r2SCAN+rVV10 predicts that the band of the Si-O stretch of OH bonded to Si (mixed with the motion of the slab's own bonds; the 2nd highest in wavenumber of 3 such; 2 modes per cell) at the reacting site after the step O-H* + HfCl4 → O-HfCl3* + HCl on amorphous SiO2 with 4.1 OH per nm² (1.5 nm² cell) (remark: one small patch, and a learned potential made the glass; the product may have lower forms) has an average length of the bonds undergoing the stretching vibration of 1.610 Å, a Cartesian harmonic force constant k coupling the two atoms along their bond of 29.7 eV/Å² and a participation of the named motion in the band of 77 %.
ωB97M-V/SMD//B3LYP-D4 predicts that the acid hydrolysis of the Si–C bond in SiF$_{3}$-CH$_{2}$CH$_{2}$SiH$_{3}$ (a cluster model of SiC or SiCO) by H$_{3}$O⁺ in aqueous solution (3 additional explicit water molecules, 1 M etchant, associative mechanism) (remark: this method missed its lab check; probably too high, as the hydronium must stay beside the bond) has a ΔE‡_elec(gas) contribution to ΔG‡ (25 °C) of 187.2 kJ mol⁻¹, a continuum solvation contribution to ΔG‡ at 25 °C of -71.5 kJ mol⁻¹, a ZPE contribution to ΔG‡ at 25 °C of 4.5 kJ mol⁻¹, a thermal enthalpy contribution to ΔG‡ at 25 °C of -7.0 kJ mol⁻¹ and a −TΔS‡ at 25 °C of 68.8 kJ mol⁻¹.